First-principles data

- bare C54-phase TiSi₂(001), Cl atom (in C2H6AlCl; bonded to Al, and to Ti of the surface) of reacted AlMe2Cl (inserted into a surface bond), coverage = 0.64/nm2: PBEsol ΔSCF on r²SCAN+rVV10 geometries (remark: its lab check passed, but had no case like this; the thin slab distorts; the surface is metastable, as it has a lower form; other products may be lower) chlorine 2p3/2 electron binding energy below the Fermi level after calibration against a single experimental peak 199.18 eV